monoclinic MgSbTe2Br in C2/m (on the lattice of MgSbSe2Br) was studied in DFT (PBEsol), where its lowest optical phonon at the zone centre (negative if imaginary) equals 34.66 cm⁻¹.
Within rVV10, orthorhombic H5NF2 in Imm2 is found to have a lowest optical phonon at the zone centre (negative if imaginary) of 102.9 cm⁻¹.
Within PET-MAD-S 1.6 (machine-learned potential), hexagonal Sc2N in P63mc is found to have a lowest optical phonon at the zone centre (negative if imaginary) of 63.54 cm⁻¹.
Within HSE06+D3, monoclinic CaClI in C2/m (at 1.5 GPa) is found to have a lowest optical phonon at the zone centre (negative if imaginary) of 42.47 cm⁻¹.
Within HSE06 hybrid DFT, LaBiSc2O6 in R3 (on the lattice of LaBiAl2O6) is found to have a lowest optical phonon at the zone centre (negative if imaginary) of 70.64 cm⁻¹.
hexagonal ZnLuMg in P-62m was studied in DFT (PBEsol), where its lowest optical phonon at the zone centre (negative if imaginary) equals 73.81 cm⁻¹.
Within r2SCAN meta-GGA, monoclinic Bi2Ti4O11 (bismuth tetratitanate) in C2/m (+0.5% uniaxial strain along [010]) is found to have a lowest optical phonon at the zone centre (negative if imaginary) of -55.86 cm⁻¹.
Within HSE06 hybrid DFT, RbCdIrH6 in F-43m is found to have a lowest optical phonon at the zone centre (negative if imaginary) of -49.76 cm⁻¹.
Within MACE-MPA-0 (machine-learned potential), Ta2CuAl3 in R-3m is found to have a lowest optical phonon at the zone centre (negative if imaginary) of 87.37 cm⁻¹.
orthorhombic Cu5Ag in Cmmm was studied in HSE06 hybrid DFT, where its lowest optical phonon at the zone centre (negative if imaginary) equals 108.2 cm⁻¹.
Within r2SCAN meta-GGA, In5GaAl2O12 in P1 (+1% biaxial strain in the (100) plane) is found to have a lowest optical phonon at the zone centre (negative if imaginary) of 108.6 cm⁻¹, a mean electronic relative permittivity of 3.985 and a long-wavelength refractive index (mean over directions) of 1.996.
Within SOGGA11, BNbO4 in F-43m is found to have a lowest optical phonon at the zone centre (negative if imaginary) of 54.61 cm⁻¹, a mean electronic relative permittivity of 2.722, a long-wavelength refractive index (mean over directions) of 1.650 and a birefringence (extraordinary less ordinary index) of 0.000.
WO3 in Pm-3m (+2.4% biaxial strain in the (111) plane) was studied in PBEsol+SOC, where its lowest optical phonon at the zone centre (negative if imaginary) equals -323.8 cm⁻¹.
cubic AgAuZrMg in F-43m was studied in DFT (PBEsol), where its lowest optical phonon at the zone centre (negative if imaginary) equals 84.46 cm⁻¹.
Within PET-OMat-S (machine-learned potential), tetragonal AgTaGe2 in P4/nmm is found to have a lowest optical phonon at the zone centre (negative if imaginary) of 23.83 cm⁻¹.
Within DFT (PBEsol), orthorhombic SrHfO3 (strontium hafnium oxide) in Cmcm (+1.5% biaxial strain in the (010) plane) is found to have a lowest optical phonon at the zone centre (negative if imaginary) of -86.48 cm⁻¹, a mean electronic relative permittivity of 4.473 and a long-wavelength refractive index (mean over directions) of 2.115.
rhombohedral Al4PtLaGe2 in R-3m was studied in DFT (PBEsol), where its lowest optical phonon at the zone centre (negative if imaginary) equals 61.98 cm⁻¹.
monoclinic TiHfSe2Te2 in P2/m was studied in optB88-vdW, where its lowest optical phonon at the zone centre (negative if imaginary) equals -103.1 cm⁻¹.
BaScHg2Al2 in P-3m1 was studied in BEEF-vdW, where its lowest optical phonon at the zone centre (negative if imaginary) equals 49.21 cm⁻¹.
Within PET-OMat-S (machine-learned potential), tetragonal SnNbSr2O6 in I4/m is found to have a lowest optical phonon at the zone centre (negative if imaginary) of -81.84 cm⁻¹.
Within PET-OMat-S (machine-learned potential), Ba2Ga3Si in P6/mmm (-2% biaxial strain in the (11-20) plane) is found to have a lowest optical phonon at the zone centre (negative if imaginary) of 62.82 cm⁻¹.
Within DFT-LDA, BaSiF6 in R-3m (+2% uniaxial strain along [0001]) is found to have a lowest optical phonon at the zone centre (negative if imaginary) of -69.98 cm⁻¹.
tetragonal Co2CaSi2 in I4/mmm (+2% uniaxial strain along [110]) was studied in r2SCAN meta-GGA, where its lowest optical phonon at the zone centre (negative if imaginary) equals 204.5 cm⁻¹.
monoclinic Mo2S2SeTe in Cm (+2% biaxial strain in the (100) plane, other dimensions held) was studied in PET-OMAD-S+D3(BJ) (machine-learned potential), where its lowest optical phonon at the zone centre (negative if imaginary) equals 127.1 cm⁻¹.
rhombohedral YHBrI in R3m was studied in HSE06+D3(BJ), where its lowest optical phonon at the zone centre (negative if imaginary) equals 92.45 cm⁻¹.
wurtzite cadmium(II) telluride in P63mc (at 4 GPa) was studied in DFT (PBEsol), where its lowest optical phonon at the zone centre (negative if imaginary) equals 17.52 cm⁻¹.
Within PET-OMat-S (machine-learned potential), rhombohedral AlGa2Y2N5 in R3m is found to have a lowest optical phonon at the zone centre (negative if imaginary) of 36.34 cm⁻¹.
Within DFT (PBEsol), tetragonal ScZn2LiSe4 in I-42m (at 0.5 GPa) is found to have a lowest optical phonon at the zone centre (negative if imaginary) of 61.22 cm⁻¹, a mean electronic relative permittivity of 6.449, a long-wavelength refractive index (mean over directions) of 2.539 and a birefringence (extraordinary less ordinary index) of 0.075.
Within PET-MAD-S 1.6 (machine-learned potential), trigonal Ga2Al2PBi3 in P3m1 is found to have a lowest optical phonon at the zone centre (negative if imaginary) of 31.89 cm⁻¹, a mean lattice thermal conductivity at 300 K of 8.723 W/(m K), a lattice thermal conductivity across the c axis at 300 K of 9.774 W/(m K), a lattice thermal conductivity along the c axis at 300 K of 6.622 W/(m K) and a mean lattice thermal conductivity at 300 K with a single isotope of each element of 8.753 W/(m K).
Within DFT (PBEsol), cubic GaIrTiBa in F-43m is found to have a lowest optical phonon at the zone centre (negative if imaginary) of 89.48 cm⁻¹.
MgCaO2 in R-3m (-1.6% biaxial strain in the (0001) plane) was studied in r2SCAN meta-GGA, where its lowest optical phonon at the zone centre (negative if imaginary) equals 220.2 cm⁻¹, its mean electronic relative permittivity equals 3.384, its long-wavelength refractive index (mean over directions) equals 1.840 and its birefringence (extraordinary less ordinary index) equals 0.011.
Within r2SCAN meta-GGA, rhombohedral AlLuGa2S6 in R3 is found to have a lowest optical phonon at the zone centre (negative if imaginary) of 57.25 cm⁻¹, a mean electronic relative permittivity of 7.765 and a long-wavelength refractive index (mean over directions) of 2.787.